Simulation summary

CuAgCoTi (P4mm, #99)
functional: PET-OMat-S (machine-learned potential)
bulk modulus: 126 GPa

Ca2SiGeO6 (Fm-3m)
functional: RPA@r2SCAN
formation enthalpy: -2.8 eV atom⁻¹

CuHg2GaSe4 (I-42m)
functional: PET-OMAD-S (machine-learned potential)
single-crystal elastic constant C44: 27.66 GPa
Poisson's ratio from the Hill-averaged bulk and shear moduli: 0.349
polycrystalline longitudinal sound velocity: 3.426 km/s
polycrystalline shear wave velocity: 1.650 km/s
elastic-constant Debye temperature TD: 189.1 K

PbHg3S3Te (Pmn21, #31)
functional: GGA-PBEsol
V/N: 27 Å^3/atom

InAuAg2 (P4/mmm, #123)
functional: r²SCAN
formation enthalpy: -0.1 eV atom⁻¹

LaBa (P-3m1, #164)
functional: HSE03+SOC
single-crystal elastic constant C33: 32.50 GPa
single-crystal elastic constant C44: 4.89 GPa
Poisson's ratio from the Hill-averaged bulk and shear moduli: 0.293
polycrystalline longitudinal sound velocity: 2.297 km/s
polycrystalline shear wave velocity: 1.244 km/s
elastic-constant Debye temperature TD: 112.3 K

NbAgNi4 (F-43m)
functional: r²SCAN
Poisson's ratio from the Hill-averaged bulk and shear moduli: 0.300
polycrystalline longitudinal sound velocity: 5.986 km/s
polycrystalline shear wave velocity: 3.201 km/s
elastic-constant Debye temperature TD: 459.6 K

BiRhLaO6 (P312, #149)
functional: r²SCAN
V/N: 14 Å^3/atom

Mg2STe (R3m)
functional: r2SCAN+SOC
calculated Eg^dir: 1.807 eV

Cd5HgS4Se2 (C2)
functional: HSE06+D3(BJ)
calculated band gap Eg: 1.6 eV

Al3Sc3P2O6 (C2/m, #12)
functional: GGA-PBEsol
polycrystalline shear wave velocity: 4.020 km/s
elastic-constant Debye temperature TD: 575.2 K

K2FrF3 (P-3m1, #164), +2.4% [0001] uniaxial strain, lateral dimensions fixed
functional: r²SCAN
remark: without LO-TO splitting
highest phonon wavenumber at q = 0 (without LO–TO splitting): 266 cm^-1